{"formula": "SiHCl3 adsorbed on α-quartz SiO2(0001) with 9.7 geminal silanols per nm²", "case": "coverage 0.70 per nm², intact", "xc": "r²SCAN+rVV10", "shortest nonbonded Cl···Si distance between adsorbate Cl and surface Si [angstrom]": 3.79, "largest Si-Cl bond length change upon adsorption [angstrom]": 0.005, "largest Si-H bond length change upon adsorption [angstrom]": 0.000}